## NbSnS₂ (space group P6₃/mmc), nitrogen-on-sulfur substitution (N_S), substitution level 1/16
PBEsol results
energy of substitution: 1.32 eV

## AlGa₂As₃ (space group Imm2), iron-on-gallium substitution (Fe_Ga), substitution level 1/10
PET-OMat-S (machine-learned potential) results
energy of substitution: 1.81 eV

## Ir₂Pd (space group I4/mmm), silver-on-iridium substitution (Ag_Ir), 1-in-18 doping, with -0.8% equibiaxial strain parallel to (001)
MACE-MPA-0 (machine-learned potential) results
energy of substitution: 1.02 eV

## ordered TiSi₀.₇₅Ge₀.₂₅ (space group Fmmm), tantalum-on-titanium substitution (Ta_Ti) (site 2 of 2), substitution level 1/16
PBE results
remark: doubtful: it includes the strain energy of another functional's geometry
energy of substitution: 0.66 eV

## HfNbW₂C₃ (space group R3m), titanium-on-niobium substitution (Ti_Nb), substitution level 1/4
PET-OMat-S (machine-learned potential) results
energy of substitution: -0.15 eV

## LuNiZnIn (space group F-43m), Cu substituting for Zn, 1 in 8
PET-OMAD-S (machine-learned potential) results
energy of substitution: -0.05 eV

## RbSn₂AsBr₂ (space group P6̄m2), sulfur-on-bromine substitution (S_Br), substitution level 1/8
SCAN results
remark: doubtful: it includes the strain energy of another functional's geometry
energy of substitution: 0.90 eV

## WMo₂Si₆ (space group C222), phosphorus-on-silicon substitution (P_Si) (next to 4 Mo, 5 Si and 1 W), substitution level 1/24
r²SCAN results
energy of substitution: 1.24 eV

## Ta₂Si (space group I4/mcm), scandium-on-tantalum substitution (Sc_Ta), substitution level 1/16
SevenNet-0 (machine-learned potential) results
energy of substitution: -0.26 eV

## AgCu₅Sn₂ (space group Amm2), lithium-on-copper substitution (Li_Cu) (site 1 of 3), substitution level 1/20
PBEsol results
energy of substitution: -0.71 eV

## Zr5Al2C3 (space group R-3m), B substituting for C (site 1 of 2), 1 in 9
PET-MAD-S 1.6 (machine-learned potential) results
energy of substitution: 1.39 eV

## In₃NPAs (space group P3m1), carbon-on-phosphorus substitution (C_P), substitution level 1/4
PBEsol results
energy of substitution: 2.43 eV

## ordered Ga₀.₅Al₀.₅Sb (space group R3m), zinc-on-aluminum substitution (Zn_Al), substitution level 1/7
PET-OMat-S (machine-learned potential) results
energy of substitution: 0.30 eV

## In2NAs (space group R3m), O substituting for N, under -2% of biaxial strain in the (0001) plane (on the ordered crystal's own axes), 1 in 7
PBEsol results
energy of substitution: -2.15 eV

## Zr₂Ta₅C₇ (space group P1̄), tungsten-on-tantalum substitution (W_Ta) (site 1 of 3), substitution level 1/10
PBE results
remark: doubtful: it includes the strain energy of another functional's geometry
energy of substitution: 1.75 eV

## W₂Mo₂S₇Te (space group P3m1), arsenic-on-sulfur substitution (As_S) (site 5 of 7), substitution level 1/21
r2SCAN+D3(BJ) results
energy of substitution: 2.11 eV

## orthorhombic RuB₂, gold-on-ruthenium substitution (Au_Ru), substitution level 1/8
rev-vdW-DF2 results
remark: doubtful: it includes the strain energy of another functional's geometry
energy of substitution: 4.34 eV

## rutile-type IrO₂, nitrogen-on-oxygen substitution (N_O), substitution level 1/16
PBEsol results
energy of substitution: 1.71 eV

## chalcopyrite CuInS₂ (space group I4̄2d), lead-on-copper substitution (Pb_Cu), substitution level 1/8
revPBE results
remark: doubtful: it includes the strain energy of another functional's geometry
energy of substitution: 1.29 eV

## HfZrSi₂O₈ (space group I4̄m2), aluminum-on-silicon substitution (Al_Si) (site 1 of 2), substitution level 1/6
PBEsol results
energy of substitution: 2.86 eV

## TiSi (space group Cmmm), tungsten-on-titanium substitution (W_Ti), substitution level 1/16
PBEsol results
energy of substitution: 1.34 eV

## GaBSb₂ (space group R3m), selenium-on-antimony substitution (Se_Sb) (next to 3 B and 1 Ga), substitution level 1/14
PBEsol results
energy of substitution: 0.82 eV

## CaF2-type CoSi₂, zinc-on-silicon substitution (Zn_Si), substitution level 1/16
MACE-MPA-0 (machine-learned potential) results
energy of substitution: 0.97 eV

## epsilon-W₂C, sulfur-on-carbon substitution (S_C) (site 1 of 2), substitution level 1/9
PBEsol results
energy of substitution: 2.10 eV

## Pt₃CuAl₄ (space group R3), gold-on-copper substitution (Au_Cu), substitution level 1/4
PBEsol results
energy of substitution: -0.18 eV

## Sr2ZrTiO6 (space group I4/m), N substituting for O (6-fold site), 1 in 24
MACE-MPA-0 (machine-learned potential) results
energy of substitution: 4.52 eV

## VMoN₂ (space group P3̄m1), phosphorus-on-nitrogen substitution (P_N), substitution level 1/18
r²SCAN results
remark: doubtful: it includes the strain energy of another functional's geometry
energy of substitution: 2.91 eV

## Hf₃Zr₄N₇ (space group P1̄), fluorine-on-nitrogen substitution (F_N) (next to 6 Zr), substitution level 1/14
PBE results
energy of substitution: 0.40 eV

## bixbyite Y₂O₃, titanium-on-yttrium substitution (Ti_Y) (site 2 of 2), substitution level 1/16
PBE results
energy of substitution: 2.62 eV

## Co₂₃B₆ (space group Fm3̄m), nickel-on-cobalt substitution (Ni_Co) (next to 4 Co), substitution level 1/23
MACE-MPA-0 (machine-learned potential) results
energy of substitution: 0.25 eV

## HfZr₃C₃N (space group R3m), sodium-on-hafnium substitution (Na_Hf), substitution level 1/4
PBEsol results
energy of substitution: 5.34 eV

## HfCoNiSi₂ (space group C2/m), aluminum-on-silicon substitution (Al_Si) (next to 3 Co, 1 Ni and 1 Si), substitution level 1/12
r2SCAN+SOC results
remark: doubtful: it includes the strain energy of another functional's geometry
energy of substitution: 1.02 eV